Simulation summary

Q: What does MACE-MPA-0 (machine-learned potential) give for TiCoAl$_{2}$ in No. 160 (remark: without LO-TO splitting)?
A: The highest-frequency Γ mode without LO–TO splitting is 267 cm-1.

Q: What does DFT (PBEsol) give for Ti-site Nb (Nb$_{\mathrm{Ti}}$) in BaTiS$_{4}$ in No. 15 (sublattice concentration 1/8)?
A: The substitution energy is 1.38 eV.

Q: What does HSE06 hybrid DFT give for HfZr$_{3}$Sb$_{2}$P$_{2}$(11-20) surface in No. 156 (9.5-Å-thick slab)?
A: The mean density of states in a window of roughly ±0.2 eV centred on E$_{F}$ is 0.339 states/eV per atom.

Q: What does DFT-LDA give for Ba$_{2}$MgH$_{6}$ in No. 164?
A: The cell volume per atom is 13.2 Å³/atom.

Q: What does DFT-LDA give for WCr(110) surface in No. 221 (8.5-Å-thick slab)?
A: The mean density of states in a window of roughly ±0.2 eV centred on E$_{F}$ is 1.060 states/eV per atom.

Task: estimate the HISS result for ZrNH(110) surface in No. 216 (3.5-Å-thick slab).
Answer: calculated E$_{g}$ (direct) 4.331 eV

Task: estimate the HSE06 hybrid DFT result for Cr substituting for Zn in Cu2ZnSiS4 in Pmn21 (1 in 4).
Answer: calculated ε(lowest unoccupied) − ε(highest occupied) 1.532 eV, cell spin magnetic moment 4 Bohr magnetons and largest atomic spin magnetic moment 3.502 Bohr magnetons

Task: estimate the r2SCAN meta-GGA result for Ba$_{2}$VS$_{4}$(100) surface in No. 139 (11.5-Å-thick slab).
Answer: mean density of states in a window of roughly ±0.2 eV centred on E$_{F}$ 0.322 states/eV per atom, spin polarisation of the electronic states near the Fermi level 95.86 % and largest atomic spin magnetic moment 1.558 Bohr magnetons

Q: What does Hartree-Fock give for a neutral Al antisite on the Mn site (Al$_{\mathrm{Mn}}$) in Mn$_{2}$Cr$_{3}$AlS$_{8}$ in No. 166 (28-site supercell) (remark: doubtful: the moment doesn't fit the electron count, so bands are partly filled on this k-mesh)?
A: The cell spin magnetic moment is 3.75 Bohr magnetons and the largest atomic spin magnetic moment is 4.690 Bohr magnetons.

Q: What does SOGGA11 give for a neutral Ta-on-Nb antisite in TaNbAs2 in Imm2 (under -2.4% of biaxial strain in the (001) plane ({001} on the underlying tetragonal axes), 36-atom cell, from the pure elements)?
A: The defect formation enthalpy ΔH$_{f}$ is 0.30 eV.

Task: estimate the HSE06 hybrid DFT result for Sn$_{2}$Ge$_{3}$STe$_{4}$ in No. 8 (remark: doubtful: the cells may differ in a second way, such as a distortion that only some of them made, so their differences needn't come from the stated change).
Answer: calculated band-gap energy 0.48 eV

Task: estimate the DFT-LDA result for Sn-site Tl (Tl$_{\mathrm{Sn}}$) (site 2 of 5) in Sn$_{5}$Ge$_{7}$ in No. 8 (sublattice concentration 1/10).
Answer: mean density of states in a window of roughly ±0.4 eV centred on E$_{F}$ 0.158 states/eV per atom

Q: What does DFT (PBEsol) give for MnFe$_{2}$Ge(110) surface in No. 225 (7.9-Å-thick slab) (remark: doubtful)?
A: The mean density of states in a window of roughly ±0.2 eV centred on E$_{F}$ is 1.078 states/eV per atom, the spin polarisation of the electronic states near the Fermi level is 50.44 % and the largest atomic spin magnetic moment is 2.875 Bohr magnetons.

Task: estimate the WC result for LiTlSe$_{2}$(110) surface in No. 122 (6.3-Å-thick slab) (remark: doubtful: it includes the strain energy of another functional's geometry).
Answer: surface formation energy 0.35 J/m2

Q: What does HSE06 hybrid DFT give for Sc$_{3}$PdGa$_{2}$(101) surface in No. 123 (6.3-Å-thick slab)?
A: The mean density of states in a window of roughly ±0.2 eV centred on E$_{F}$ is 0.577 states/eV per atom.

Q: What does DFT (PBEsol) give for a neutral Pd-on-Pt antisite in Sc2PtPd in Fm-3m (32-atom cell)?
A: The mean density of states in a window of roughly ±0.4 eV centred on E$_{F}$ is 0.678 states/eV per atom.

Q: What does PET-OMAD-S (machine-learned potential) give for YScIn$_{2}$N$_{4}$(100) surface in No. 119 (9.4-Å-thick slab)?
A: The surface formation energy is 0.90 J/m2.

Task: estimate the r2SCAN meta-GGA result for TaNbCAs in P63mc.
Answer: unit cell dimension a 3.341 angstrom and unit-cell parameter c 11.83 angstrom

Task: estimate the r2SCAN meta-GGA result for the (11-20) surface of Hf4InGaN2 in P-6m2 (4.8 Å film).
Answer: E$_{vac}$ − E$_{F}$ 3.57 eV

Q: What does MN15-L give for YBiMo$_{2}$N$_{6}$ in No. 15?
A: The electron band mass is 0.71 m0.

Task: estimate the r2SCAN+rVV10 result for 1T-niobium disulphide in No. 164.
Answer: mean density of states in a window of roughly ±0.4 eV centred on E$_{F}$ 0.520 states/eV per atom

Q: What does DFT (PBEsol) give for Mg$_{2}$CdZnSe$_{4}$ in No. 156?
A: The bulk elastic modulus is 52 GPa.

Q: What does PBEsol+DMFT give for MgPt2Ni in I4/mmm?
A: The largest paramagnetic-state d-shell local moment at long times is 0.536 Bohr magnetons, the highest instantaneous on-site magnetic moment of the d electrons is 1.029 Bohr magnetons and the quasiparticle mass enhancement is 2.213.

Task: estimate the DFT (PBEsol) result for a two-dimensional crystal of Ta$_{3}$Mo$_{3}$S$_{5}$NSe$_{6}$ (two solute atoms near each other) (remark: doubtful: the cells may differ in a second way, such as a distortion that only some of them made, so their differences needn't come from the stated change).
Answer: mean density of states in a window of roughly ±0.4 eV centred on E$_{F}$ 0.463 states/eV per atom

Q: What does HSE06 hybrid DFT give for LaLuGa$_{2}$O$_{6}$ in No. 155?
A: The calculated band-gap energy is 5.53 eV.

Task: estimate the r2SCAN meta-GGA result for NaLiB2C2 in Pmm2.
Answer: cell volume per atom 8.7 Å³/atom

Q: What does r2SCAN meta-GGA give for Ge-site Sc (Sc$_{\mathrm{Ge}}$) in FeGe$_{2}$ (iron digermanide) in No. 140 (sublattice concentration 1/16)?
A: The mean density of states in a window of roughly ±0.4 eV centred on E$_{F}$ is 0.424 states/eV per atom, the spin polarisation of the electronic states near the Fermi level is -9.12 %, the cell spin magnetic moment is 13.45 Bohr magnetons and the largest atomic spin magnetic moment is 2.184 Bohr magnetons.

Q: What does DFT (PBEsol) give for Pt$_{4}$Au$_{5}$(110) surface in No. 139 (12.1-Å-thick slab)?
A: The E$_{vac}$ − E$_{F}$ is 5.69 eV.

Q: What does HISS give for D024 ZrPd$_{3}$ in No. 194?
A: The calculated band-gap energy is 0.00 eV.

Q: What does DFT-LDA give for La2Cu2GeSn in P-6m2?
A: The mean density of states in a window of roughly ±0.4 eV centred on E$_{F}$ is 0.537 states/eV per atom.

Task: estimate the DFT (PBEsol) result for B2 iron monosilicide(110) surface (17.4-Å-thick slab).
Answer: mean density of states in a window of roughly ±0.2 eV centred on E$_{F}$ 0.329 states/eV per atom

Task: estimate the optPBE-vdW result for CaNbO$_{3}$ in No. 166.
Answer: cell volume per atom 13.0 Å³/atom